Computed values

When Pt$_{2}$PdMnO$_{6}$ (Cmmm) is calculated with r2SCAN (remark: not the ground state), the average distance from Pd to its 4 nearest neighbors is 1.980 Å. When PdPtAgS3 (C2/m) is calculated with HSE06, the average distance from Pd to its 4 nearest neighbors is 2.323 Å and the average distance from Pt to its 4 nearest neighbors is 2.358 Å. When PdNi$_{3}$La$_{2}$As$_{4}$ (C222) is calculated with r2SCAN, the average distance from Pd to its 4 nearest neighbors is 2.493 Å. When Cs2PdPt2Se4 (Fmmm) is calculated with r2SCAN, the average distance from Pd to its 4 nearest neighbors is 2.482 Å. We ran PBEsol on PdNi$_{5}$Na$_{4}$ (Cm) and found that its average distance from Pd to its 4 nearest neighbors is 2.413 Å and its average distance from Ni to its 4 nearest neighbors is 2.328 Å. We ran r2SCAN on PtPd$_{3}$S$_{4}$ (Fmmm) and found that its average distance from Pd to its 4 nearest neighbors is 2.331 Å.